Calculated properties

With r2SCAN on r2SCAN+rVV10 geometries, we obtain for the reaction B-N + CH3OH → B-OCH3 + H-N of one molecule with one B-N bond in amorphous Si28B24N54C8H10 cell representing SiBCN with 8 at.% H (one reaction site selected for a low transition state, bond length 1.45 Å, 3 N on the attacked B, 1 H and 2 B on the leaving N, angles to that bond at N of 104° and 118°) (remark: the same calculation in r2SCAN+rVV10 missed its lab check on reaction energies; the glass is a bond-switching model; this glass's gap and easiest reactions may be those of defects; the attacked bond doesn't fully break) an overall reaction energy from the free gas molecule and guest-free glass to the product (negative if downhill) of -1.82 eV.
Calculations on the reaction dmap* → CH3N(CH3)CH2C(CH3)O* + H* on Al/Ni-terminated NiAl(110) precovered with 2.4 dmap per nm² (1.64 nm² cell, dmap: 1-dimethylamino-2-propoxide) with optB88-vdW//rev-vdW-DF2 (remark: the same calculation in rev-vdW-DF2 missed its lab check on clean surfaces' barriers; the layer rearranges into a lower form than its reference; the layer has a lower arrangement that the search missed; the layer rearranges into a higher form than its reference, and a lower one may exist) yield a reverse activation barrier from the separately adsorbed products of 0.51 eV.